Calculated properties

At the r2SCAN+rVV10 level, polar orthorhombic (Pca21) ZrO2 with Nd on 6.25% of the cation sites and compensating vacancies on 1.56% of the O sites ((111) film at -2% biaxial strain, one quasi-random Zr30Nd2O63 cell, uniform polarization reversal with the polar and spacer layers swapping roles) (remark: not checked against measurements) shows a switching barrier of 37.1 meV per formula unit, an energy of the reversed state relative to the start, with the dopants left in place of 26.3 meV per formula unit, a spontaneous polarization (half the charge switched along c) of 50.4 μC/cm² and a spontaneous polarization (normal to the film) of 30.1 μC/cm².
According to DFT (r2SCAN), polar orthorhombic (Pca2_1) Hf₀.₅Zr₀.₅O₂, Al on 6.25% of cation sites, Ti on 3.12% of cation sites, compensating O vacancies on 1.56% of O sites (unstressed, one Zr₁₅Hf₁₄Al₂TiO₆₃ SQS, +P to −P along the lowest unconstrained path located, 32 f.u. switched) (remark: not checked against measurements) has a switching barrier of 21.9 meV per formula unit.
At the DFT (r2SCAN) level, (Zn, Ge)-codoped w-GaN with Zn on 12.5% and Ge on 12.5% of cation sites (zero stress, single Ga₃₆Zn₆Ge₆N₄₈ SQS, homogeneous polarization switching via the nonpolar h-BN-like phase) (remark: not checked against measurements) shows a switching barrier of 457.7 meV per formula unit, an energy of the reversed state relative to the start, with the dopants left in place of -0.5 meV per formula unit and a spontaneous polarization (half the charge switched along c) of 133.6 μC/cm².
At the HSE06 on r2SCAN+rVV10 geometries level, polar orthorhombic (Pca21) ZrO2 with Sr on 6.25% of the cation sites and compensating vacancies on 3.12% of the O sites ((111) film at -2% biaxial strain, one quasi-random Zr30Sr2O62 cell, uniform polarization reversal with oxygen crossing the cation planes, through Pbcm) (remark: not checked against measurements) shows a switching barrier of 134.1 meV per formula unit.
According to r2SCAN+rVV10, Pca2₁ ZrO₂ with La on 9.38% and V on 9.38% of the cation sites (zero pressure, single Zr₂₆La₃V₃O₆₄ SQS realization, uniform (no nucleation or domain walls) switching via Pbcm with through-plane O displacement past the cations) (remark: not checked against measurements; the polar phase is strongly distorted) has a switching barrier of 95.6 meV per formula unit, an energy of the reversed state relative to the start, with the dopants left in place of 19.0 meV per formula unit and a spontaneous polarization (half the charge switched along c) of 83.6 μC/cm².
At the DFT (PBEsol) level, Pca2₁ Hf₀.₅Zr₀.₅O₂ with La on 6.25% and Ta on 6.25% of the cation sites (film orientation (001), biaxial strain +2%, one Hf₁₄Zr₁₄La₂Ta₂O₆₄ SQS, switching path: uniform, via Pbcm, oxygen through the cation planes) (remark: not checked against measurements) shows a switching barrier of 153.2 meV per formula unit, an energy of the reversed state relative to the start, with the dopants left in place of 0.2 meV per formula unit and a spontaneous polarization (half the charge switched along c) of 71.9 μC/cm².
At the r2SCAN+rVV10 level, (Zn, W)-codoped w-AlN with Zn on 12.5% and W on 4.17% of cation sites (zero stress, single Al₄₀Zn₆W₂N₄₈ SQS, homogeneous polarization switching via the nonpolar h-BN-like phase) (remark: not checked against measurements) shows a switching barrier of 189.5 meV per formula unit, an energy of the reversed state relative to the start, with the dopants left in place of 3.7 meV per formula unit and a spontaneous polarization (half the charge switched along c) of 131.3 μC/cm².
At the r2SCAN+rVV10 level, polar orthorhombic (Pca21) Hf0.5Zr0.5O2 with Ce on 6.25% of the cation sites ((001) film at +3% biaxial strain, one quasi-random Hf15Zr15Ce2O64 cell, uniform polarization reversal with oxygen crossing the cation planes, through Pbcm) (remark: not checked against measurements) shows a switching barrier of 157.8 meV per formula unit, an energy of the reversed state relative to the start, with the dopants left in place of 0.2 meV per formula unit and a spontaneous polarization (half the charge switched along c) of 74.6 μC/cm².
According to r2SCAN+rVV10, (Mg, Si)-codoped w-Al₀.₇₅Sc₀.₂₅N with Mg on 2.08% and Si on 2.08% of cation sites (unstressed, one Al₃₄Sc₁₂SiMgN₄₈ SQS, +P to −P along the lowest unconstrained path located, 48 f.u. switched) (remark: not checked against measurements) has a switching barrier of 75.4 meV per formula unit.
According to DFT (LDA), (Mg, Hf)-codoped w-AlN with Mg on 16.7% and Hf on 16.7% of cation sites (uniform switching path through layered-hexagonal, (0001) film, ε_biax = -2%, one quasirandom Al₃₂Mg₈Hf₈N₄₈ cell) (remark: not checked against measurements) has a switching barrier of 370.3 meV per formula unit, an energy of the reversed state relative to the start, with the dopants left in place of -6.1 meV per formula unit and a spontaneous polarization (half the charge switched along c) of 129.3 μC/cm².
According to DFT (LDA), polar orthorhombic (Pca21) Hf0.5Zr0.5O2 with Sn on 6.25% of the cation sites ((111) film at +2% biaxial strain, one quasi-random Hf15Zr15Sn2O64 cell, lowest unconstrained path found for polarization reversal in 32 formula units) (remark: not checked against measurements) has a switching barrier of 35.6 meV per formula unit.
According to DFT (r2SCAN), FE-phase ZrO₂ (Pca21) with [Al] = 12.5% of cation sites, compensating [V_O] = 3.12% of O sites and the dopants filling consecutive cation c-planes one by one (zero stress, Zr₂₈Al₄O₆₂ supercell, lowest-energy unconstrained polarization switching path found for 32 formula units) (remark: not checked against measurements; the polar phase is strongly distorted) has a switching barrier of 69.8 meV per formula unit.